Computed values

tetragonal In3BN2P2 (space group P-4m2), (001) biaxial strain, ε = -0.75%
functional: r²SCAN+SOC
density of states N(E) averaged over approximately EF ± 0.2 eV: 0.103 states/eV per atom
elastic strain energy: 0.973 meV atom⁻¹
mean in-plane stress σ∥ (positive = tensile): -1.227 GPa

rhombohedral Zn2RuGa3 (space group R-3m)
functional: HSE12
density of states N(E) averaged over approximately EF ± 0.2 eV: 0.191 states/eV per atom